Simulation summary

1. FeCo5 (Cmmm), (010) surface, 15.8 Å film: r2SCAN work function Φ 4.36 eV
2. intermetallic Cu8In (#139): HSE06 (remark: doubtful: it includes the strain energy of another functional's geometry) formation enthalpy 0.00 eV atom⁻¹
3. Ca2Ir3PdGe4 (calcium iridium palladium germanide) (#115), neutral Ge_i, calculated in a cell of 30 atoms: optB86b-vdW DOS within ~0.4 eV of E_F 0.479 states/eV per atom
4. intermetallic MgLaCuGa2(100) surface (#119), t_film = 8.5 Å: WC (remark: doubtful: it includes the strain energy of another functional's geometry) surface formation energy 1.24 J/m2
5. intermetallic Cu5Al(10-10) surface (#189), t_film = 15.3 Å: PBEsol DOS within ~0.2 eV of E_F 0.353 states/eV per atom
6. YRh3P (yttrium rhodium phosphide) (#107), neutral V_Y, calculated in a cell of 25 atoms: r2SCAN DOS within ~0.4 eV of E_F 0.699 states/eV per atom
7. Ta4Zr2C5Si (#6), neutral N_i, calculated in a cell of 24 atoms: r²SCAN+SOC DOS within ~0.4 eV of E_F 0.301 states/eV per atom
8. Cs6P2Se5S (#8): WC (remark: doubtful: it includes the strain energy of another functional's geometry) formation enthalpy -1.04 eV atom⁻¹
9. Hf4NbCN4 (R3m): r²SCAN-L DOS within ~0.4 eV of E_F 0.327 states/eV per atom
10. Cd3SnSe4 (cadmium tin selenide) (#123): v2-sregTM DOS within ~0.4 eV of E_F 0.143 states/eV per atom
11. Ir2PbGe (iridium lead germanide) (#26): PBEsol DOS within ~0.4 eV of E_F 0.576 states/eV per atom
12. Cd2K2F2Br3Cl (#6): PBEsol+D3 (remark: doubtful: it includes the strain energy of another functional's geometry) formation enthalpy -1.88 eV atom⁻¹
13. BiTeO4 (C2), Ge substituting for Bi (site 3 of 3), 1 in 4: PBEsol total magnetic moment per cell 1 μB, largest single-site spin moment (m_max) 0.184 μB
14. Cu2Ba2TeSe2 (#2): r2SCAN harmonic average of the effective mass of holes over crystal directions 0.522 mₑ
15. potassium trifluoroargentate(II) (#62), (100) slab, t_film = 9.2 Å: HISS calculated band gap E_g 0.00 eV
16. intermetallic Sr3Ni3Ga4 (#160): PBEsol V/N 20.8 Å³ per atom